Calculated properties

monoclinic Cd₂P₃I(010) surface (space group C2/c, no. 15), 13.9 Å thick film by HSE => surface energy 0.76 J/m2
orthorhombic Ti₅Sb(010) surface (space group Cmmm, no. 65), 6.5 Å thick film by GGA-PBEsol => surface energy 2.24 J/m2
chalcopyrite SnMgSb₂(110) surface, 6.9 Å thick film by r²SCAN => surface energy 0.53 J/m2
Fe3Pt (space group P63/mmc), (0001) surface, 14.9 Å film by MEAM (force field) => surface energy 2.32 J/m2
La4Cu2O (space group I4/mmm), (100) surface, 4.9 Å film by SevenNet-0 (machine-learned potential) => surface energy 0.54 J/m2
monoclinic ordered Cd₀.₇₅Hg₀.₂₅S₀.₇₅Se₀.₂₅(010) surface (space group Cm, no. 8), 8.4 Å thick film by vdW-DF2 (remark: doubtful: it includes the strain energy of another functional's geometry) => surface energy 0.34 J/m2
PdSn (space group P63/mmc), (10-10) surface, 10.6 Å film by r²SCAN => surface energy 0.98 J/m2
Cs2SnCl4Br2 (space group I4/mmm), (100) surface, 3.8 Å film by r²SCAN => surface energy 0.13 J/m2
tetragonal InY₃Mg₂(110) surface (space group P4/mmm, no. 123), 10.6 Å thick film by HSE (remark: doubtful: it includes the strain energy of another functional's geometry) => surface energy 1.06 J/m2
Ca5S4Se (space group C2/m), (100) surface, 11.6 Å film by GGA-PBEsol => surface energy 1.34 J/m2
monoclinic IrY₂Ge(100) surface (space group P2₁/m, no. 11), 10.7 Å thick film by HSE (remark: doubtful: it includes the strain energy of another functional's geometry) => surface energy 1.16 J/m2
tetragonal TiYGe(100) surface (space group I4/mmm, no. 139), 8.0 Å thick film by r2SCAN+rVV10 (remark: doubtful: it includes the strain energy of another functional's geometry) => surface energy 1.84 J/m2